1. 2H-WSe2, +2% biaxial strain in the (0001) plane, other dimensions held: PBE+D3(BJ) strain energy 10.90 meV/atom, avg. in-plane stress (+ = tension) 4.410 GPa
2. Ag3Cu3Sn2 (Pmm2), +2% biaxial strain in the (001) plane: r2SCAN (remark: doubtful) strain energy 3.973 meV/atom
3. YAgSTe (Pmm2), +2% biaxial strain in the (001) plane: LDA strain energy 5.992 meV/atom, avg. in-plane stress (+ = tension) 1.990 GPa
4. monoclinic Bi4AsTe4I (C2/m), +1% biaxial strain in the (100) plane: PET-OMat-S+D3(BJ) (machine-learned potential) strain energy 0.898 meV/atom, avg. in-plane stress (+ = tension) 0.444 GPa
5. trigonal ordered In0.875Ga0.125Te0.125Se0.875 (P3m1), +1.5% shear strain between [11-20] and [1-100]: PET-MAD-S 1.6+D3(BJ) (machine-learned potential) strain energy 0.513 meV/atom, shearing stress 0.361 GPa
6. trigonal Pb6SeTe5 (P-3m1), +1% uniaxial strain along [11-20]: r2SCAN strain energy 0.515 meV/atom, uniaxial tensile stress (negative in compression) 0.495 GPa
7. rhombohedral ordered CdSe0.5Te0.5 (R3m), -3% biaxial strain in the (0001) plane: bond-order (force field) strain energy 11.86 meV/atom, avg. in-plane stress (+ = tension) -2.250 GPa
8. spinel ZnIn2O4 (Fd-3m), +2% uniaxial strain along [111], other dimensions held: CHGNet 0.3.0 (machine-learned potential) strain energy 2.985 meV/atom, uniaxial tensile stress (negative in compression) 3.599 GPa